GGA-PBEsol predicts that Al replacing Mo at the (103)[010] STGB in C11b MoSi$_2$ (A = 0.99 nm² per solute) (remark: not checked against measurements) has a solute binding energy at the most stable site relative to a substitutional site in bulk MoSi$_2$, negative if bound of -0.54 eV.